crystal	symmetry	theory	result
AlLiRb2F6	P-3m1, trigonal	DFT (r2SCAN)	magnetization M 0.00 μB per atom
Sr3SnSeS3	R3m	hybrid DFT (HSE06)	calculated bandgap 1.69 eV
orthorhombic CuSrO2	-	vdW-DF-cx	cell volume per atom 14.1 Å^3/atom
CdLiSb3O6	R3, rhombohedral	DFT (r2SCAN)	calculated direct band gap 1.59 eV
RhTeCl	C2/m	r²SCAN+rVV10	DOS effective mass of electrons mde 0.90 mₑ; electron effective mass in the lightest direction 0.35 mₑ; largest principal value of the conduction-band effective mass tensor 0.79 mₑ; energy separation to the next conduction band at the CBM 1.32 eV; m*_DOS,h 3.56 mₑ; minimum eigenvalue of the hole effective-mass tensor 0.87 mₑ
WTi2Ge2	Immm, orthorhombic	DFT (r2SCAN)	magnetization M 0.00 μB per atom
Cr3GeC	Cmcm, orthorhombic	DFT (r2SCAN)	cell volume per atom 11.8 Å^3/atom
Sr2NaSbO	P4/mmm, tetragonal	DFT (r2SCAN)	me* 0.22 mₑ